Calculated properties

crystal  space group  system  theory  calculated E_gap [eV]  experiment
lead zirconium oxide  P4mm  using the PbTiO3 cell parameters  RPBE  2.2  -
RbI  P63/mmc  at 1 GPa  PBE0  5.5  RbI (rock salt, Fm-3m) at ambient pressure: band gap 6.3 eV (mostly low-temperature values)
C8 Si7 Sn1  P3m1  -  HSE06@PBE  1.7  -
Nb1 Re1 S8 W2  Pmm2  +1.6% uniaxial strain parallel to [001]  HSE06@PBE  1.1  -
Hf3N2O3  Cmcm  -  DFT (PBE)  3.3  -
ScAlO3  R3c  +2% uniaxial strain along [1-100], other dimensions held  DFT (PBEsol)  4.6  -
lithium aluminum disulfide  R3m  -  r2SCANh  2.9  -
Cr1 N3 Ti1 Zr1  P3m1  -  RPBE  0.0  -
Hf1 O2 Pb1 S1  P4/mmm  at 3 GPa  DFT (LDA)  1.2  -
cubic perovskite lead titanium oxide  -  initial space group: Pm-3m  hybrid DFT (HSE06)  2.7  -
H6 K1 La1 Zn1  P3m1  applied [0001]–[1-100] shear of +4.5%  PBE0@PBE  3.5  -
titanium orthosilicate  P21/c  using the SnSiO4 cell parameters  DFT (PBEsol)  1.4  -